Simulation summary

crystal; symmetry; system; functional; remark; net spin on the atom (in its Voronoi cell) [electrons]
o-hafnium oxide; Pca21; defect pair of N at the O position and N at the O position (NO–NO), charge -1, spin 1/2, on the O site with 3 Hf at a mean 2.10 Å and the O site with 4 Hf at a mean 2.18 Å, about C1 symmetry, nucleus: Hf with 6 O at 2.02 to 2.24 Å and 1 N at 2.17 Å, 2.17 Å from the atom with the most spin; PBEsol on HSE06 geometries; "this charge is never the stable one; the electron may be partly the host's own"; 0.000